BePbAs2 in R3m, -3.6% uniaxial strain parallel to [11-20] / PET-OMAD-S (machine-learned potential) / elastic strain energy 7.778 meV per atom / uniaxial stress (+ tensile, − compressive) -2.993 GPa